O on N's site in a stack of monoclinic HfO2(010) between TiN(001) electrodes, in the electrode's outer plane at interface 1, at a site bonded to 5 Ti, 9.4×10¹³ per cm²; r²SCAN (remark: one site in one model; not checked against measurements); defect formation energy at the electrode Fermi level, referenced to O2 and N2 molecules: -2.13 eV